Simulation summary

Task: estimate the LAK on r²SCAN geometries result for P-doped 4H-SiC (P6₃mc, 1.3×10²¹ cm⁻³, 2.78% of Si sites substituted) (uncharged dopants in a regular array, each on a quasi-cubic site next to 4 carbon atoms, r2SCAN lattice as before doping, 3m symmetry at the dopant, SOC ignored) (remark: not checked against measurements; another form is close in energy, and other methods may prefer it).
Answer: shift of the valence band edge on doping (aligned at the host's cores) -0.041 eV, spectral weight kept by the valence band edge 98 %, share of the valence band edge on P 0.6 %, shift of the conduction band edge on doping (aligned at the host's cores) -0.084 eV, spectral weight kept by the conduction band edge 99 % and share of the conduction band edge on P 5.7 %

Q: What does TASK on r²SCAN geometries give for 3C-SiC (space group F-43m) doped with 1.5×10²¹ cm⁻³ N occupying 3.12% of the C sites (periodic dopants in the neutral charge state, lattice vectors of the r2SCAN-relaxed undoped host, spin-orbit effects omitted) (remark: not checked against measurements)?
A: The shift of the valence band edge on doping (aligned at the host's cores) is -0.083 eV, the spectral weight kept by the valence band edge is 98 %, the share of the valence band edge on N is 1.1 %, the shift of the conduction band edge on doping (aligned at the host's cores) is -0.095 eV, the spectral weight kept by the conduction band edge is 99 % and the share of the conduction band edge on N is 1.3 %.

Q: What does TASK on r²SCAN geometries give for Sn-doped 4H-SiC (P6₃mc, 1.0×10²¹ cm⁻³, 2.08% of Si sites substituted) (neutral dopants periodically arranged on hexagonal sites (4 C neighbors, symmetry 3m), undoped lattice constants from r2SCAN, SOC omitted) (remark: not checked against measurements; another form is close in energy, and other methods may prefer it)?
A: The shift of the valence band edge on doping (aligned at the host's cores) is 0.004 eV, the spectral weight kept by the valence band edge is 97 %, the share of the valence band edge on Sn is 1.4 %, the shift of the conduction band edge on doping (aligned at the host's cores) is 0.014 eV, the spectral weight kept by the conduction band edge is 98 % and the share of the conduction band edge on Sn is 2.1 %.

Q: What does HSE06 on r²SCAN geometries give for SiGe (F-43m) with Ga on 3.12% of the Si sites (7.3×10²⁰ cm⁻³) (ordered alloy, periodic array of neutral dopants, at the undoped r2SCAN lattice, no spin-orbit coupling) (remark: not checked against measurements)?
A: The shift of the valence band edge on doping (aligned at the host's cores) is 0.136 eV, the spectral weight kept by the valence band edge is 96 %, the share of the valence band edge on Ga is 3.5 %, the shift of the conduction band edge on doping (aligned at the host's cores) is 0.055 eV, the spectral weight kept by the conduction band edge is 99 % and the share of the conduction band edge on Ga is 1.0 %.

Task: estimate the LAK on r²SCAN geometries result for As-doped 4H-SiC (P6₃mc, 1.3×10²¹ cm⁻³, 2.78% of C sites substituted) (neutral dopants periodically arranged on hexagonal sites (4 Si neighbors, symmetry 3m), undoped lattice constants from r2SCAN, SOC omitted) (remark: not checked against measurements; another form is close in energy, and other methods may prefer it).
Answer: shift of the valence band edge on doping (aligned at the host's cores) 0.103 eV, spectral weight kept by the valence band edge 84 %, share of the valence band edge on As 10 %, shift of the conduction band edge on doping (aligned at the host's cores) -0.182 eV, spectral weight kept by the conduction band edge 95 % and share of the conduction band edge on As 2.7 %

Task: estimate the TASK on r²SCAN geometries result for N-doped Ge (Fd-3m, 3.4×10²⁰ cm⁻³, 0.781 at.% substitutional N) (neutral dopants on a regular lattice, r2SCAN cell of the dopant-free crystal, SOC off, L valley used for the CBM) (remark: not checked against measurements).
Answer: shift of the valence band edge on doping (aligned at the host's cores) -0.037 eV, spectral weight kept by the valence band edge 96 %, share of the valence band edge on N 0.8 %, shift of the conduction band edge on doping (aligned at the host's cores) -0.018 eV, spectral weight kept by the conduction band edge 87 % and share of the conduction band edge on N 0.8 %

Q: What does r2SCAN give for 3C-SiC (F-43m) at a substitutional N doping level of 7.6×10²⁰/cm³ (1.56% of C sites) (periodic dopants in the neutral charge state, lattice vectors of the r2SCAN-relaxed undoped host, spin-orbit effects omitted) (remark: not checked against measurements)?
A: The shift of the valence band edge on doping (aligned at the host's cores) is -0.029 eV, the spectral weight kept by the valence band edge is 97 %, the share of the valence band edge on N is 0.4 %, the shift of the conduction band edge on doping (aligned at the host's cores) is -0.042 eV, the spectral weight kept by the conduction band edge is 99 % and the share of the conduction band edge on N is 0.9 %.

Q: What does TASK on r²SCAN geometries give for InGaZnO4 in the R3m structure with 6.25% H occupancy of the O positions (dopant density 3.1×10²¹ cm⁻³) (crystal with Ga and Zn in separate layers, periodic array of neutral dopants, site beside 1 Ga and 3 Zn, at the undoped r2SCAN lattice, no spin-orbit coupling) (remark: not checked against measurements)?
A: The shift of the valence band edge on doping (aligned at the host's cores) is -0.322 eV, the spectral weight kept by the valence band edge is 58 %, the share of the valence band edge on H is 0.0 %, the shift of the conduction band edge on doping (aligned at the host's cores) is 0.185 eV, the spectral weight kept by the conduction band edge is 87 % and the share of the conduction band edge on H is 3.5 %.

Task: estimate the LAK on r²SCAN geometries result for Si (Fd-3m) with Sb on 0.463% of the Si sites (2.3×10²⁰ cm⁻³) (periodic array of neutral dopants, at the undoped r2SCAN lattice, no spin-orbit coupling) (remark: not checked against measurements).
Answer: shift of the valence band edge on doping (aligned at the host's cores) -0.013 eV, spectral weight kept by the valence band edge 100 %, share of the valence band edge on Sb 0.7 %, shift of the conduction band edge on doping (aligned at the host's cores) -0.025 eV, spectral weight kept by the conduction band edge 99 % and share of the conduction band edge on Sb 2.0 %

Q: What does TASK on r²SCAN geometries give for SnO2 (P42/mnm) at a substitutional Si doping level of 5.7×10²⁰/cm³ (2.08% of Sn positions) (periodic dopants in the neutral charge state, lattice vectors of the r2SCAN-relaxed undoped host, spin-orbit effects omitted) (remark: not checked against measurements)?
A: The shift of the valence band edge on doping (aligned at the host's cores) is 0.107 eV, the spectral weight kept by the valence band edge is 77 %, the share of the valence band edge on Si is 0.0 %, the shift of the conduction band edge on doping (aligned at the host's cores) is -0.024 eV, the spectral weight kept by the conduction band edge is 100 % and the share of the conduction band edge on Si is 0.6 %.

Task: estimate the r²SCAN on r²SCAN+rVV10 geometries result for 2H-MoSe2 (P63/mmc) with P on 1.56% of the Se sites (5.0×10²⁰ cm⁻³) (bulk layered crystal, periodic array of neutral dopants, at the undoped r2SCAN+rVV10 lattice, no spin-orbit coupling) (remark: not checked against measurements).
Answer: shift of the valence band edge on doping (aligned at the host's cores) 0.083 eV, spectral weight kept by the valence band edge 91 %, share of the valence band edge on P 3.8 %, shift of the conduction band edge on doping (aligned at the host's cores) 0.023 eV, spectral weight kept by the conduction band edge 99 % and share of the conduction band edge on P 0.2 %

Task: estimate the r2SCAN result for InGaZnO4 in the R3m structure with 11.1% Al occupancy of the Ga positions (dopant density 1.4×10²¹ cm⁻³) (layered Ga/Zn ordering, periodically repeated neutral impurities, r2SCAN lattice of the pure host crystal, spin-orbit coupling not included) (remark: not checked against measurements).
Answer: shift of the valence band edge on doping (aligned at the host's cores) -0.003 eV, spectral weight kept by the valence band edge 99 %, share of the valence band edge on Al 0.1 %, shift of the conduction band edge on doping (aligned at the host's cores) 0.051 eV, spectral weight kept by the conduction band edge 100 % and share of the conduction band edge on Al 1.0 %